Simulation summary

WC gives In2Ni3Sn2 (space group C2/m, #12) (remark: doubtful: it includes the strain energy of another functional's geometry) a formation energy from the elements of 0.02 eV atom⁻¹.

DFT-PBEsol gives Si3Zr (space group I4/mmm, #139) (remark: doubtful: it includes the strain energy of another functional's geometry) a formation energy from the elements of -0.30 eV atom⁻¹.

MACE-MPA-0 (machine-learned potential) gives Al2SbAs (space group Pmn21) a formation energy from the elements of -0.30 eV atom⁻¹.

DFT (LDA) gives AuGaIN (space group R3m, #160) (remark: doubtful: it relaxed to a cell whose proportions differ from the given one's by over 8%) a formation energy from the elements of -0.02 eV atom⁻¹.

MACE-MPA-0 (machine-learned potential) predicts that CdGeSi2O7 (space group C2) has a formation energy from the elements of -2.28 eV atom⁻¹.

r2SCAN+rVV10 gives SSn (space group P6_3/mmc, #194) a formation energy from the elements of -0.39 eV atom⁻¹. Experimentally, SSn (Pnma) has a formation enthalpy of -100 kJ/mol (298 K).

PBE+U predicts that Gd2RhSi3 (space group P63/mmc) has a formation energy from the elements of -0.90 eV atom⁻¹.

PBE+D3(BJ) gives Bi3Br2Ca6Cl (space group P31m, #157) a formation energy from the elements of -1.35 eV atom⁻¹.

DFT-PBE gives Lu2Mn5Zn12 (space group R-3m, #166) a formation energy from the elements of -0.10 eV atom⁻¹.

PET-OMAD-S (machine-learned potential) predicts that C2TaVW (space group R3m, #160) has a formation energy from the elements of -0.44 eV atom⁻¹.

DFT-PBE gives ordered Ta1.5Nb1.5Sb (space group Pmm2, #25) a formation energy from the elements of -0.19 eV atom⁻¹.

PBE+D3(BJ) predicts that N2PbSe2W (space group P4mm, #99) has a formation energy from the elements of 0.20 eV atom⁻¹.